DFT results

Compound, Case, Method, Remark, Result
"KNbO3/SrSn0.75Hf0.25O3 heterostructure, pseudomorphic on KNbO3(001)", -, a dielectric-dependent hybrid with spin–orbit coupling, -, valence band offset ΔE_v (positive if lower in SrSn0.75Hf0.25O3) 0.681 eV; theoretical bandgap of KNbO3 2.889 eV; theoretical bandgap of SrSn0.75Hf0.25O3 5.510 eV
Ga in place of Si at the interface of CoSi2(110) on Si(110), 1.59×10¹⁴ per cm², HSE06, the contact is strongly strained; an idealized interface; the same calculation in r2SCAN failed its lab check, "energy on the substitutional site in the interior of Si relative to the main interface site 0.88 eV; E_rel (substitutional, Si atomic layer 3, main interface site = 0) 0.51 eV; ΔE vs. main interface site (Si site, atomic layer 1 of Si) 0.00 eV; E_rel (Si site, CoSi2 interior, main interface site = 0) 0.62 eV"
Cu2ZnSiTe4 (001)/BiInO3 (110), -, r2SCAN+rVV10 with HSE06 band edges, -, valence band offset ΔE_v (positive if lower in BiInO3) 2.57 eV
AlAs0.4375Sb0.5625/In0.8125Al0.1875P on InP(001), -, HSE06 with spin–orbit coupling, -, conduction band offset ΔE_c (positive if lower in AlAs0.4375Sb0.5625) -0.371 eV; valence band offset ΔE_v (positive if lower in In0.8125Al0.1875P) 0.567 eV; theoretical bandgap of AlAs0.4375Sb0.5625 1.480 eV; theoretical bandgap of In0.8125Al0.1875P 1.676 eV